Simulation summary

Within PBEsol, Hf2Ba3O7 in I4/mmm, no. 139 is found to have a theoretical band gap of 3.56 eV. CaNi2 in P63/mmc was studied in r2SCAN, where its volume equals 15.1 Å³/atom. Zn2Si2PSb2As in C2, no. 5 was studied in PBEsol, where its electron effective mass equals 0.08 m_e. Substitutional Al on the Ga site (Al(Ga)) in GaPd2RhSc4 in R-3m, no. 166 (site fraction 1/4) was studied in PBEsol, where its substitution energy equals 0.46 eV. A neutral Ge monovacancy (V(Ge)) (site 1 of 5) in Ge5Si5C2 in P1, no. 1 (48-atom host supercell) was studied in HSE06, where its density of states within about 0.4 eV of the Fermi level equals 0.099 states/eV per atom. Al2AgCuTe4 in I-4, no. 82 was studied in PBEsol, where its bulk modulus equals 54 GPa. GaPSe3Te in P1, no. 1 was studied in r2SCAN, where its theoretical widest gap near the Fermi level equals 1.253 eV and its theoretical gap between filled and empty levels equals 1.253 eV. PdFeHf2Sb2 in I-42d, no. 122 was studied in HSE06, where its bulk modulus equals 149 GPa.